Simulation summary

rhombohedral ordered Cd0.5Hg0.5S (R3m), (11-20) slab, 4.2-Å-thick slab by PBE0@PBE => valence band maximum below the vacuum level 6.79 eV
monoclinic Bi4AsTeSe3Br (Cm) by PET-OMat-S+D3(BJ) (machine-learned potential) => average volume per atom 29.8 Å^3/atom